Within DFT (r2SCAN), trigonal KAlGe2O6 [#162] is found to have an electric field gradient Vzz at the K site of -3.08 10²¹ V/m², an EFG asymmetry parameter η at K of 0.00, a ν_NQR(³⁹K) of 2.25 MHz and a CQ(³⁹K) of 4.49 MHz.